DFT results

| compound | symmetry | case | method | remark | result |
|---|---|---|---|---|---|
| FeCoP2S6 | C2, #5 | 2D sheet, 1L | rev-vdW-DF2 | - | avg. NN distance rNN 2.111 angstrom; height difference Δz between the highest and lowest atoms 3.251 angstrom; cell parameter a 5.812 angstrom; b 10.02 angstrom |
| 4H-ZnS | - | (11-20) surface, t_film = 5.8 Å | DFT-PBE | - | avg. NN distance rNN 2.294 angstrom; extent of the slab's atomic coordinates along the surface normal 4.111 angstrom; shortest interatomic distance d_min 2.264 angstrom |
| Cd3SSeTe | Cm, #8 | (010) surface, t_film = 6.5 Å | DFT-PBEsol | - | avg. NN distance rNN 2.555 angstrom; extent of the slab's atomic coordinates along the surface normal 4.965 angstrom; shortest interatomic distance d_min 2.459 angstrom |
| rock-salt SnSe | Fm-3m | (110) surface, 18.9 Å film | DFT-r2SCAN | - | avg. NN distance rNN 2.872 angstrom; extent of the slab's atomic coordinates along the surface normal 16.99 angstrom; shortest interatomic distance d_min 2.804 angstrom |
| SnSiC2 | I-42d, #122 | (110) surface, t_film = 8.4 Å | DFT-PBE | - | avg. NN distance rNN 1.931 angstrom; extent of the slab's atomic coordinates along the surface normal 7.226 angstrom; shortest interatomic distance d_min 1.798 angstrom |
| Cs2SnI6 | Fm-3m | (111) surface, 20.0 Å film | DFT-r2SCAN | - | avg. NN distance rNN 3.157 angstrom; extent of the slab's atomic coordinates along the surface normal 17.01 angstrom; shortest interatomic distance d_min 2.874 angstrom |
| MoW2S6 | Cm, #8 | 2D sheet, 1L | r2SCAN+D3(BJ) | - | avg. NN distance rNN 2.404 angstrom; height difference Δz between the highest and lowest atoms 3.118 angstrom; cell parameter a 5.496 angstrom |
| CoAgAl4 | R-3m, #166 | (11-20) surface, t_film = 4.1 Å | DFT-PBE | - | avg. NN distance rNN 2.409 angstrom; extent of the slab's atomic coordinates along the surface normal 2.899 angstrom; shortest interatomic distance d_min 2.300 angstrom |
| WMoC | P21212, #18 | (001) surface, t_film = 18.1 Å | DFT-PBEsol | - | avg. NN distance rNN 2.078 angstrom; extent of the slab's atomic coordinates along the surface normal 16.72 angstrom; shortest interatomic distance d_min 2.022 angstrom |
| ZnGePAs | R3m | (11-20) surface, 4.0 Å film | DFT-PBE | - | avg. NN distance rNN 2.337 angstrom; extent of the slab's atomic coordinates along the surface normal 2.915 angstrom; shortest interatomic distance d_min 2.268 angstrom |
| Ca2PbF6 | P-3m1, #164 | (10-10) surface, t_film = 3.5 Å | DFT-PBE | - | avg. NN distance rNN 2.252 angstrom; extent of the slab's atomic coordinates along the surface normal 2.665 angstrom; shortest interatomic distance d_min 2.150 angstrom |
| beta-Sn3N4 | P63/m | (0001) surface, 8.7 Å film | DFT-PBE | - | avg. NN distance rNN 2.031 angstrom; extent of the slab's atomic coordinates along the surface normal 7.701 angstrom; shortest interatomic distance d_min 1.973 angstrom |
| WMo3N4 | P-6m2, #187 | (11-20) surface, t_film = 4.3 Å | DFT-PBEsol | - | avg. NN distance rNN 2.055 angstrom; extent of the slab's atomic coordinates along the surface normal 2.696 angstrom; shortest interatomic distance d_min 2.017 angstrom |
| Ga2AlBi3 | I-4m2 | (100) surface, 9.0 Å film | DFT-PBEsol | - | avg. NN distance rNN 2.735 angstrom; extent of the slab's atomic coordinates along the surface normal 7.372 angstrom; shortest interatomic distance d_min 2.719 angstrom |
| C11b Cr2Al | - | (100) surface, t_film = 5.8 Å | DFT-PBEsol | doubtful | avg. NN distance rNN 2.292 angstrom; extent of the slab's atomic coordinates along the surface normal 4.784 angstrom; shortest interatomic distance d_min 2.157 angstrom |
| α-CdSO4 | - | (100) surface, t_film = 6.6 Å | DFT-PBE | - | avg. NN distance rNN 1.616 angstrom; extent of the slab's atomic coordinates along the surface normal 5.641 angstrom; shortest interatomic distance d_min 1.479 angstrom |
| TiVSi4 | F222 | (110) surface, 6.1 Å film | DFT-PBE | - | avg. NN distance rNN 2.456 angstrom; extent of the slab's atomic coordinates along the surface normal 5.227 angstrom; shortest interatomic distance d_min 2.429 angstrom |
| LiZrNbCu | Pmm2, #25 | (010) surface, t_film = 10.9 Å | DFT-PBE | - | avg. NN distance rNN 2.629 angstrom; extent of the slab's atomic coordinates along the surface normal 9.882 angstrom; shortest interatomic distance d_min 2.377 angstrom |
| InAl3P4 | P3m1, #156 | (11-20) surface, t_film = 5.9 Å | DFT-PBE | - | avg. NN distance rNN 2.373 angstrom; extent of the slab's atomic coordinates along the surface normal 4.640 angstrom; shortest interatomic distance d_min 2.318 angstrom |
| fcc Rh | - | (311) surface, t_film = 6.8 Å | DFT-PBEsol | - | avg. NN distance rNN 2.577 angstrom; extent of the slab's atomic coordinates along the surface normal 5.382 angstrom; shortest interatomic distance d_min 2.569 angstrom |
| LiPdAgIn | F-43m, #216 | (110) surface, t_film = 9.0 Å | DFT-PBEsol | - | avg. NN distance rNN 2.703 angstrom; extent of the slab's atomic coordinates along the surface normal 7.019 angstrom; shortest interatomic distance d_min 2.674 angstrom |
| MoReS4 | Cm | sheet, 1 layer | PBE+D3(BJ) | - | avg. NN distance rNN 2.389 angstrom; height difference Δz between the highest and lowest atoms 3.310 angstrom; cell parameter a 3.097 angstrom; b 5.488 angstrom |
| LaZrBr2 | R3m, #160 | 2D sheet, 3 ML | PBE+D3(BJ) | - | avg. NN distance rNN 2.914 angstrom; height difference Δz between the highest and lowest atoms 26.30 angstrom; avg. interlayer spacing 9.797 angstrom |
| HfZrNbN3 | Imm2 | (010) surface, 6.7 Å film | DFT-PBEsol | - | avg. NN distance rNN 2.160 angstrom; extent of the slab's atomic coordinates along the surface normal 4.693 angstrom; shortest interatomic distance d_min 2.017 angstrom |
| orthorhombic CoP | - | (100) surface, t_film = 10.0 Å | DFT-PBEsol | - | avg. NN distance rNN 2.173 angstrom; extent of the slab's atomic coordinates along the surface normal 9.257 angstrom; shortest interatomic distance d_min 2.135 angstrom |
| TiMoN2 | P-3m1, #164 | (10-10) surface, t_film = 7.3 Å | DFT (LDA) | - | avg. NN distance rNN 2.055 angstrom; extent of the slab's atomic coordinates along the surface normal 6.062 angstrom; shortest interatomic distance d_min 1.970 angstrom |
| ZnTe | - | slab model of the (10-10) surface, thickness ~11 Å, S replacing the outermost Te atoms | DFT-PBEsol | - | avg. NN distance rNN 2.448 angstrom; height difference Δz between the highest and lowest atoms 8.007 angstrom; substituent–host NN distance in the slab 2.219 angstrom |
| Hg2In | I4/mmm, #139 | (100) surface, t_film = 5.5 Å | DFT-PBEsol | - | avg. NN distance rNN 3.121 angstrom; extent of the slab's atomic coordinates along the surface normal 4.013 angstrom; shortest interatomic distance d_min 3.103 angstrom |
| ZnSnO3 | C2/m | (001) surface, 6.0 Å film | DFT-PBE | - | avg. NN distance rNN 1.951 angstrom; extent of the slab's atomic coordinates along the surface normal 4.745 angstrom; shortest interatomic distance d_min 1.899 angstrom |
| delta-WN | P-6m2, #187 | (11-20) surface, t_film = 7.2 Å | DFT-PBE | - | avg. NN distance rNN 2.143 angstrom; extent of the slab's atomic coordinates along the surface normal 5.609 angstrom; shortest interatomic distance d_min 2.108 angstrom |
| Mo3WSi8 | Immm, #71 | (010) surface, t_film = 7.9 Å | DFT-PBE | - | avg. NN distance rNN 2.541 angstrom; extent of the slab's atomic coordinates along the surface normal 6.333 angstrom; shortest interatomic distance d_min 2.526 angstrom |
| IrPt | Pmmn, #59 | (010) surface, t_film = 5.8 Å | DFT-PBEsol | - | avg. NN distance rNN 2.660 angstrom; extent of the slab's atomic coordinates along the surface normal 3.822 angstrom; shortest interatomic distance d_min 2.630 angstrom |